First-principles data

At the DFT-r2SCAN level, Fe6RhGe [P4/mmm] shows a rigidity modulus of 62 GPa and a modulus of elasticity of 165 GPa. At the r²SCAN+rVV10 level, Ag2BaGeS4 [I-42m, tetragonal] shows a ν of the most intense IR absorption of 395 1/cm, an integrated molar absorption coefficient of the strongest IR line of 648 km/mol per formula unit, a volume-normalized sum of all IR mode intensities of 11.06 km/mol per Å³, a relative contribution of the strongest band to the total infrared intensity of 32 % and a frequency of the highest optical mode at q = 0 neglecting LO–TO splitting of 395 1/cm. At the DFT-HSE06 level, Y3ScO6 [R-3] shows a magnetization M of 0.0 μ_B/atom. According to r²SCAN with independent particles and HSE06's gap, at long wavelengths, Ga2S5 [C2/m, monoclinic] has a long-wavelength birefringence in the independent-particle approximation of 0.862 and an index of refraction n(λ → ∞) at the independent-particle level of 2.85. At the r²SCAN+rVV10, harmonic level, In4PtSr [Cmcm, orthorhombic] shows a min. cell-doubling phonon freq. (r2SCAN, imaginary as negative) of 28 1/cm, a highest optical phonon frequency at the Gamma point calculated with r2SCAN without LO/TO splitting of 180 1/cm, a frequency of the lowest-lying optic mode at the Brillouin-zone centre (r²SCAN, imaginary taken as negative) of 42 1/cm, a mean vibrational frequency from the r²SCAN functional of 102 1/cm, a r2SCAN-calculated energy of zero-point motion of 19.1 meV per atom and a top-to-bottom frequency ratio of the lowest-lying gap in the r2SCAN+vdW phonon spectrum (set to 1 in the absence of a gap) of 1. According to r²SCAN+rVV10, a (001) slab of silver selenide [Pnma, orthorhombic] (remark: perhaps lowered by a distortion) has a surface energy per unit area of 0.6 J/m². At the Meep, on r²SCAN level, Fe5Al4Si [C2/m] (gap: HSE06, wavelength: 365, period: 100, width: 30, height: 150) shows a 365 nm extinction ratio as a wire-grid polarizer of 23.7 dB and a transmission of the wire grid at 365 nm of 66 %. At the DFT-r2SCAN level, double perovskite MnMgLa2O6 shows a V/N of 12 Å³ per atom. According to DFT-HSE06, Al2CuSe3I [Cm, monoclinic] has a magnetization M of 0.0 μ_B/atom. According to DFT-r2SCAN, V3TiC4 [I4/mmm, tetragonal] has a transport spin polarization (negative if minority spins dominate) of 0.00 %, a minimum directional plasma frequency of 4.24 eV, an ω_p (maximum over directions) of 5.46 eV, a resistivity scaling figure of merit ρ_0 × λ of 8.4 10⁻¹⁶ Ω m², a ρ × λ (best axis) of 7.6 10⁻¹⁶ Ω m² and a ρ × λ (worst-case axis) of 10.7 10⁻¹⁶ Ω m². According to DFT-r2SCAN, Sr3Ga2O6 [R-3] has a V/N of 16 Å³ per atom. At the DFT-r2SCAN level, Sc6SbO12 [R-3, rhombohedral] shows a magnetization M of 0.1 μ_B/atom.